Computed values

PBEsol+SOC predicts that MoVS2Se2 [P3m1, #156] (at a pressure of 3 GPa) has a near-Fermi-level density of states (DOS, window half-width ≈ 0.2 eV) of 0.351 states/eV per atom, a max. atomic spin moment ms of 0.649 Bohr magnetons and a maximum magnitude of the site-projected orbital moment of 0.002 Bohr magnetons.
r²SCAN gives CsRbHfCl4Br2 [I-4m2] a frequency of the highest optical mode at Γ in the computed cell of 310.7 cm^-1.
rVV10 gives chromium hexafluoride [R-3, #148] (at a pressure of 4 GPa) a V/N of 11.0 Å³ per atom.
HSE06+BSE gives fergusonite lutetium tantalate [C2/c, #15] (remark: doubtful) a binding energy Eb of the lowest-energy direct exciton of 0.835 eV and a BSE refractive index at 589 nm of 2.192.